Simulation summary

In experiments on MgO (Fm-3m), the electronic permittivity is 2.95 (square of refractive index) and the refractive index is 1.74 (at 589 nm). At the GGA-PBE level, wurtzite MgO shows a lowest q = 0 optical phonon frequency ν_opt (minus sign if imaginary) of 185.9 cm^-1, a one-third of the trace of the high-frequency dielectric tensor of 3.026, a directionally averaged long-wavelength refractive index of 1.739 and a refractive index difference ne − no of 0.029.